DFT results

rock-salt LuS (Fm-3m) ((001) top surface, current in that plane and perpendicular to [110], single crystal with fully diffuse surfaces) was studied in r2SCAN + a Boltzmann size-effect model (remark: not checked against measurements; its bulk resistivity comes from a calculation that missed its lab check; the phonons aren't converged), where its electrical resistivity at T = 295 K for a square cross-section interconnect line with 5 nm width equals 44.7 μΩ cm, its electrical resistivity at T = 295 K for a square cross-section interconnect line with 10 nm width equals 34.8 μΩ cm and its electrical resistivity at T = 295 K for a square cross-section interconnect line with 20 nm width equals 30.2 μΩ cm.
π-phase Al9FeMg3Si5 (cell and coordinates from the r²SCAN meta-GGA) was studied in DFT-r2SCAN, where its Fermi velocity averaged over the Fermi surface equals 5.58 ×10⁵ m/s.
Within RPBE//r2SCAN+rVV10, the etch step (*Si)2(*SiH)SiH + HCl(g) → (*Si)(*SiH)SiHCl + *SiH (HCl breaking the Si-Si back bond; biaxially strained by -2%) on Si(100)-(2×1), with one H on each dimer atom (1.14 nm² cell) (remark: not checked against measurements) is found to have an energy change on adsorption of the intact reactant (negative if bound) of 0.10 eV and a reaction energy from separated reactants to product of 0.32 eV.
The reaction [C6H6N]* + Hf(OtBu)4 → OtBu* + [C6H6N]Hf(OtBu)3 (Hf(OtBu)4 = tetrakis(tert-butoxo)hafnium) at a full inhibitor layer of aniline (bound by aniline + OH* → C6H6N* + H2O; 4.2 per nm²), less one molecule per cell, on amorphous HfO2 with 6.7 OH per nm² (1.19 nm² cell) was studied in r2SCAN+rVV10 (remark: an unconfirmed saddle; one patch of a glass that a learned potential made), where its smaller reactive Hf-N separation at the transition state equals 2.20 Å, its larger reactive Hf-N separation at the transition state equals 2.76 Å, its smaller reactive O-Hf separation at the transition state equals 2.11 Å and its larger reactive O-Hf separation at the transition state equals 2.94 Å.